Calculated properties

We ran PBEsol on BaInPtZn [R3m, no. 160] (+1.5% [0001] uniaxial strain, lateral dimensions fixed) (remark: without LO-TO splitting) and found that its maximum zone-center phonon frequency (no LO-TO splitting) is 187 cm^-1.

We ran HSE06 on FePtSi$_2$ [P4/mmm, no. 123] and found that its E$_{form}$ is -0.2 eV atom⁻¹.